{"compound": "Ga4Al3As7", "space_group": "R3m", "system": "Sn substituting for Al (site 2 of 3), 1 in 9", "method": "DFT-PBEsol", "remark": "doubtful: it relaxed to a cell whose proportions differ from the given one's by over 8%", "total spin magnetic moment of the cell [μ_B]": 0.280, "largest local spin magnetic moment μ_spin [μ_B]": 0.029}
{"compound": "rock-salt BaO", "space_group": "No. 225", "system": "neutral Ba vacancy defect, 32-atom supercell", "method": "DFT-PBE", "total spin magnetic moment of the cell [μ_B]": 2, "largest local spin magnetic moment μ_spin [μ_B]": 0.147}
{"compound": "α-AlNaO2", "space_group": "No. 166", "system": "neutral Al vacancy defect, 52-atom supercell", "method": "DFT (LDA)", "total spin magnetic moment of the cell [μ_B]": 3, "largest local spin magnetic moment μ_spin [μ_B]": 0.431}
{"compound": "InAlSc4N6", "space_group": "No. 65", "system": "neutral N vacancy defect (site 1 of 4), 24-atom supercell", "method": "DFT-HSE06", "remark": "doubtful", "total spin magnetic moment of the cell [μ_B]": 0.000, "largest local spin magnetic moment μ_spin [μ_B]": 0.000}
{"compound": "ilmenite-type MnMgO3", "system": "Sn replacing Mg, 1 in every 8 substituted", "method": "DFT (LDA)", "total spin magnetic moment of the cell [μ_B]": 1.999, "largest local spin magnetic moment μ_spin [μ_B]": 3.010}
{"compound": "M'-type TaYO4", "system": "F replacing O (4-fold site), 1 in every 16 substituted", "method": "WC", "total spin magnetic moment of the cell [μ_B]": 1, "largest local spin magnetic moment μ_spin [μ_B]": 0.542}
{"compound": "ordered Ti0.5Zr0.5S1.5Se0.5", "space_group": "No. 156", "system": "vanadium replacing Zr, 1 in every 4 substituted", "method": "rev-vdW-DF2", "total spin magnetic moment of the cell [μ_B]": 0.956, "largest local spin magnetic moment μ_spin [μ_B]": 0.843}
{"compound": "Ge3N4", "space_group": "No. 220", "system": "Bi replacing Ge, with 8.33% bismuth", "method": "DFT (LDA)", "remark": "doubtful", "total spin magnetic moment of the cell [μ_B]": 0.110, "largest local spin magnetic moment μ_spin [μ_B]": 0.019}
{"compound": "B6N5P", "space_group": "No. 146", "system": "neutral B on the P site, 48-atom supercell", "method": "mBJ", "total spin magnetic moment of the cell [μ_B]": 2, "largest local spin magnetic moment μ_spin [μ_B]": 0.553}
{"compound": "ordered Cd0.5Hg0.5Se0.5Te0.5", "space_group": "No. 25", "system": "neutral Te on the Hg site, 32-atom supercell", "method": "DFT-r2SCAN", "total spin magnetic moment of the cell [μ_B]": 2, "largest local spin magnetic moment μ_spin [μ_B]": 0.623}
{"compound": "HfWO5", "space_group": "Pmm2", "system": "N substituting for O (site 3 of 6), 5% N", "method": "DFT-PBEsol", "total spin magnetic moment of the cell [μ_B]": 0.992, "largest local spin magnetic moment μ_spin [μ_B]": 0.143}
{"compound": "AlGa5N6", "space_group": "No. 157", "system": "neutral interstitial Al, 36-atom supercell", "method": "SCAN", "total spin magnetic moment of the cell [μ_B]": 0.938, "largest local spin magnetic moment μ_spin [μ_B]": 0.205}
{"compound": "MgZnO2", "space_group": "P-6m2", "system": "N substituting for O (next to 3 Mg and 2 Zn), 6.25% N", "method": "DFT-r2SCAN", "total spin magnetic moment of the cell [μ_B]": 1, "largest local spin magnetic moment μ_spin [μ_B]": 0.370}
{"compound": "reidite (ZrSiO4)", "space_group": "No. 88", "system": "N replacing O, with 12.5% nitrogen", "method": "DFT-PBE", "total spin magnetic moment of the cell [μ_B]": 1, "largest local spin magnetic moment μ_spin [μ_B]": 0.512}
{"compound": "GaKF4", "space_group": "No. 119", "system": "Zn replacing Ga, 1 in every 5 substituted", "method": "DFT-PBEsol", "total spin magnetic moment of the cell [μ_B]": 1, "largest local spin magnetic moment μ_spin [μ_B]": 0.245}
{"compound": "orthorhombic ScLaO3", "space_group": "No. 62", "system": "neutral Sc vacancy defect, 40-atom supercell", "method": "DFT-r2SCAN", "total spin magnetic moment of the cell [μ_B]": 3, "largest local spin magnetic moment μ_spin [μ_B]": 0.309}